Calculated properties

crystal  space group  system  functional  remark  result  experimental value
Al₂RuNb  I4̄m2, no. 119  -  r²SCAN  -  formation energy -0.41 eV per atom  -
Sc₂MgSe₄  -  atomically thin sheet  r²SCAN  -  calculated smallest direct gap 2.199 eV  -
NbWCO  P3m1  -  GGA-PBEsol  -  volume 12.5 Å³ per atom  -
SnHfTe₄  I4̄, no. 82  -1.2% equibiaxial strain in (001)  GGA-PBE  doubtful: the gap is so narrow that the bands may be inverted  hole mass (harmonic mean over directions) 0.478 m_e  -
Sc₂GeSiO₇  Cm, no. 8  -  WC  doubtful  hole mass (harmonic mean over directions) 3.073 m_e  -
NbKO₂S  P4mm, no. 99  +4.5% equibiaxial strain in (001)  GGA-PBE  -  strain normal to the (001) plane -6.513 %  -
Ti₂Cl₃I₃  Pm, no. 6  -  PBE+D3(BJ)  doubtful  density of states within about 0.2 eV of the Fermi level 0.509 states/eV per atom; spin polarisation near the Fermi level 38.57 %  -
cubic TaKO₃  -  -  GGA-PBEsol  doubtful  static dielectric constant 226.6  static permittivity 242 (298 K, at 200 kHz)
In₄TeSeS₂  P3m1, no. 156  -3% equibiaxial strain in (0001)  HSE03  -  calculated band gap 0.59 eV  -
inverse perovskite AlSc₃C  -  -  GGA-PBE  -  volume 18.3 Å³ per atom  -
AlScN₂  C2/m, no. 12  +0.8% equibiaxial strain in (010)  B3LYP  -  calculated band gap 2.39 eV  -
SbB3N4  Pmm2  on the lattice of AlB3N4  rev-vdW-DF2  -  calculated band gap 0.00 eV  -